Simulation summary

## polar orthorhombic (Pca21) Hf0.5Zr0.5O2 with Gd on 12.5% of the cation sites, Ge on 6.25% of the cation sites and compensating vacancies on 3.12% of the O sites, stress-free, one quasi-random Hf13Zr13Gd4Ge2O62 cell, single domain, axis 1 the long one and 3 along the polarization as counted from fluorite
hybrid DFT (HSE06) results
remark: not checked against measurements
stiffness matrix element C44: 63 GPa
stiffness matrix element C55: 54 GPa
stiffness matrix element C66: 85 GPa

## amorphous InGaZnO4 with a low mass density of 4.75 g cm⁻³, In atom (with a share of the trapped electrons; neighbours O at 2.15, 2.17, 2.19 and 2.58 Å; nearest metal Ga at 2.65 Å; 1.97 Å from the defect) at an O vacancy holding one H (charge -1; as H on metal; the missing O was bonded to 2 In and 1 Ga; nearest metals Ga at 1.9 Å, In at 2.0 Å, In at 2.2 Å, Zn at 3.3 Å and Zn at 3.4 Å)
DFT (r2SCAN) results
remark: such values missed their lab check, which had only other elements; a learned potential made the glass; the structure isn't a minimum in HSE06; metals trap two of the electrons, and in HSE06 such forms are almost never as stable as charge +1; the sign means little, as η is near 1
¹¹⁵In quadrupolar coupling constant C_Q: -239 MHz
electric field gradient asymmetry parameter: 0.97

## a free-standing (101) film of 8 cation layers cut from polar orthorhombic (Pca21) HfO2, polar axis c, with 2 × (O replaced by 2 F) on each face per 36 Å² cell
r2SCAN+rVV10 results
remark: not checked against measurements; it may have no barrier to the lower form; only metastable
average M–O_3c bond length on the positive polar face: 2.08 angstrom
avg. Bader charge of O (CN = 3, +P surface): -1.28 e

## TiCl4(ads) on a-Al2O3, OH site density 7.2 /nm², 0.90 intact molecules per nm²
RPBE-D3//r2SCAN+rVV10 results
remark: not checked against measurements; one small patch, and a learned potential made the glass; the surface is metastable, as it has a lower form
adsorbate binding energy Eb (more negative = stronger binding): -1.27 eV

## the reaction H2O* + Cl* → HCl* + OH* on Mo(321)
RPBE//rev-vdW-DF2 results
remark: the top lies below the separated reactants or products
E_act vs. separately adsorbed reactants: 1.09 eV

## amorphous In-Ga oxide (In:Ga = 1:5), In atom (with a share of the trapped electrons; neighbours O at 2.18, 2.18, 2.45 and 2.53 Å; nearest metal Ga at 2.67 Å; 3.57 Å from the defect) at interstitial H (charge -1; as a hydroxyl; nearest metals Ga at 2.5 Å, Ga at 2.5 Å, Ga at 2.7 Å, Ga at 3.0 Å and Ga at 3.1 Å)
DFT (r2SCAN) results
remark: such values missed their lab check, which had only other elements; a learned potential made the glass; metals trap two of the electrons, and in HSE06 such forms are almost never as stable as charge +1; includes a lasting rearrangement of the glass; the sign means little, as η is near 1
¹¹⁵In quadrupolar coupling constant C_Q: -306 MHz
electric field gradient asymmetry parameter: 0.93

## W(110), with half a layer of O in threefold hollows (2×1), band of the antisymmetric W-O stretch of O bonded to three W (the lower in wavenumber of 2 such; 8 modes per cell), cell covering 1.1 square nanometres
rev-vdW-DF2 results
remark: not checked against measurements
IR intensity per cell from the dynamic dipole normal to the surface: 4.3 km/mol

## amorphous SiO2 with 4.1 OH/nm², full inhibitor layer of butanoic acid (bound by nPrCOOH + OH* → C4H7O2* + H2O), inhibitor coverage 3.4 nm⁻² (molecules), 1.45 nm² cell
optB88-vdW//r2SCAN+rVV10 results
remark: r2SCAN+rVV10 missed its lab check on layers' densities and losses; one patch of a glass that a learned potential made; the slab has a lower form
layer-averaged reaction energy per molecule: -0.15 eV
reaction energy of re-inserting the least stable molecule into the layer: -0.17 eV

## wurtzite GaN co-doped with Mg (4.17% of cation sites) and Hf (4.17% of cation sites), zero pressure, one Ga44Mg2Hf2N48 SQS
r2SCAN+rVV10 results
mass density ρ: 6.233 g/cm3
effective polar phonon wavenumber perpendicular to c: 552 cm⁻¹
effective polar phonon frequency parallel to c: 521 cm⁻¹

## gaseous SiF2I, name: difluoroiodosilyl radical
B2GP-PLYP-D3(BJ)//ωB97X-D3(BJ) results
remark: not checked against measurements
IE_v: 9.23 eV
E(neutral) − E(anion) with both at the neutral equilibrium geometry: 1.85 eV
adiabatic electron affinity (AEA): 2.80 eV
vertical detachment energy (VDE) of the anion: 3.44 eV

## the aqueous cleavage of the Si-Si bond of Si(OSiH3)(SiH3)2-SiH3 (a cluster model of silicon under its native oxide) by OH⁻, 3 further explicit waters, etchant at 1 mol/L, associative path
r2SCAN-D4/SMD//B3LYP-D4 results
remark: this method missed its lab check; the change with temperature is unreliable; rough, as its top isn't a saddle
log₁₀(k_TST/s⁻¹) per bond (80 °C, [etchant] = 1 M): 5.9

## amorphous In-Ga-Zn-O (In:Ga:Zn = 4:2:3), O atom (bonded to 2 In and 1 Ga at 1.83 to 2.18 Å), pristine, quenched model 2
HSE06 on r2SCAN geometries results
remark: such values missed their lab check; a learned potential made the glass; the sign means little, as η is near 1
oxygen-17 quadrupolar coupling C_Q: 5.47 MHz

## zircon (ZrSiO4), vacancy on the Zr sublattice (V(Zr)), Q = -3, S = 1/2, point group ~Cs
PBEsol on HSE06 geometries results
remark: this charge is never the stable one; the state is in doubt
total spin-up minus spin-down population of the O atoms: 1.02 electrons
total spin-up minus spin-down population of the Si atoms: -0.01 electrons
total spin-up minus spin-down population of the Zr atoms: -0.01 electrons

## the gas-phase dissociative ionization e⁻ + PH2(OiPr) → PH2⁺ + OiPr + 2 e⁻
ωB97M-V//ωB97X-D3(BJ) results
remark: not checked against measurements
0 K thermochemical threshold energy: 13.11 eV

## chromium–selenium neutral-atom pair in isolation, lowest-lying electronic state obtained
scalar-relativistic r2SCAN results
highest occupied molecular orbital energy at a separation of 0.6 Å: -4.38 eV
highest occupied molecular orbital energy at a separation of 0.7 Å: -3.49 eV
highest occupied molecular orbital energy at a separation of 0.8 Å: -4.12 eV
highest occupied molecular orbital energy at a separation of 0.9 Å: -4.23 eV
highest occupied molecular orbital energy at a separation of 1 Å: -4.40 eV
highest occupied molecular orbital energy at a separation of 1.1 Å: -4.83 eV

## O_i defect in amorphous In-Ga oxide, cation ratio In:Ga = 1:2, charge 0, as a peroxide ion, with O bonded to Ga at 1.97 Å, Ga at 1.99 Å, and O bonded to Ga at 2.13 Å, In at 2.23 Å
DFT (r2SCAN) results
remark: a learned potential made the glass
bond distance R_O–O: 1.470 angstrom
maximum harmonic wavenumber ν̃_max of the defect atoms, host held fixed: 901 cm⁻¹
mean atoms-in-molecules (AIM) charge of that oxygen: -0.72 e

## wurtzite AlN co-doped with Zn (16.7% of cation sites) and Hf (16.7% of cation sites), zero pressure, one Al32Zn8Hf8N48 SQS
DFT (PBEsol) results
longitudinal sound velocity v33^D: 7.30 km/s

## P42/nmc ZrO2 containing 6.25 cation% Al, 6.25 cation% Y and compensating vacancies on 3.12% of O sites, zero pressure, one Zr28Al2Y2O62 SQS
DFT (r2SCAN) results
remark: not checked against measurements
pseudocubic short-axis length: 5.091 angstrom
bpc (apc ≤ bpc ≤ cpc): 5.115 angstrom
length of the longest pseudocubic cell edge: 5.162 angstrom

## nitrogen–platinum neutral-atom pair in isolation, zero of energy at infinitely separated atoms, lowest electronic state obtained
scalar-relativistic ωB97M-V results
remark: not checked against measurements; lacks spin-orbit coupling, which matters here
energy relative to the separated atoms at R = 1.4 Å: -0.297 eV
energy relative to the separated atoms at R = 1.5 Å: -2.346 eV

## diamond cubic Si (Fd-3m), vanadium (V, which isn't a vacancy) on Si's site, charge 0, spin 1/2, about D2d symmetry, nucleus: Si with 4 Si at 2.35 to 2.36 Å, 5.98 Å from the atom with the most spin, mean of 8 alike
r2SCAN on HSE06 geometries results
remark: the ground state is unsure; sensitive to the k-mesh; the isotropic part lacks core polarization
isotropic hyperfine constant a(²⁹Si): 2.99 MHz
b(²⁹Si) (A∥ = a + 2b): 0.46 MHz

## *Mo(NH)I2 → *MoI2 + *NH on β-Mo2N(001) (Mo/N-terminated)
harmonic transition-state theory on r2SCAN+rVV10//rev-vdW-DF2 results
remark: the same calculation in rev-vdW-DF2 missed its lab check on barriers; the program warned about an electronic state
log10(k1/s⁻¹), forward step, T = 200 °C: 3.9
log10(k1/s⁻¹), forward step, T = 300 °C: 5.4
log10(k1/s⁻¹), forward step, T = 400 °C: 6.4
log₁₀(k_−1/s⁻¹), reverse step, per site with θ = 1 for each reacting adsorbate, T = 300 °C: 7.2

## substitutional Pt (Si site, 2.6 Å deep) in Si-terminated RhSi(011) (MnP prototype), b < a < c setting
rev-vdW-DF2 results
remark: this method missed its lab check on pure metals
substitution energy E_sub (Pt on the Si site, elemental solid reference states): 2.91 eV
energy change on moving the impurity to this site from an equivalent site 4.2 Å below the surface: -0.11 eV

## β-Si3N4(0001) passivated by 6.0 NH2 and 6.0 NH per nm², etch step (*N)2SiF2 + NH3(g) → (*N)SiF2(NH2) + *NH (NH3 breaking the Si-N back bond; once the site has reacted with 1 HF; the site also has a dative bond to *NH2), simulation cell with a 1.50 nm² cross-section parallel to the surface
RPBE//r2SCAN+rVV10 results
remark: not checked against measurements
adsorption energy of the unreacted molecule (negative = exothermic): -0.10 eV

## H-terminated Si(001)-(2×1) with one subsurface Ge atom directly below the reaction site, reaction Si3H8(g) + H* → SiH3* + Si2H6(g) (exchange with a surface group; the molecule's Si atom gives one of its own H atoms to the leaving group, and takes the surface's) at a surface Si atom, cell cross-section 2.36 nm² parallel to the surface
r2SCAN+rVV10 results
new Si-Si bond length in the product: 2.33 angstrom
Si-H bond length of the newly formed bond in the product: 1.49 angstrom